Computed values

## tetragonal BaSnO₂S [P4/mmm, #123]
PBE results
remark: without LO-TO splitting
highest-frequency Γ mode without LO–TO splitting: 436 1/cm

## trigonal BaK₂S₂ [P3̄m1, #164]
r²SCAN+D3(BJ) results
remark: without LO-TO splitting
highest-frequency Γ mode without LO–TO splitting: 210 1/cm